According to rev-vdW-DF2, RhCl(CO) adsorbed on Rh(111) precovered with 6.0 N per nm² (1.01 nm² cell) (remark: the layer has a lower arrangement that the search missed) has a shortest Rh-Rh bond length at the adsorbate/surface interface of 2.60 Å, a closest Cl(ads)–Rh(surf) contact of 2.39 Å, a Rh-C bond length of the adsorbed species of 1.87 Å, a C-O bond length of the adsorbed species of 1.15 Å and a Rh-Cl bond length of the adsorbed species of 2.35 Å.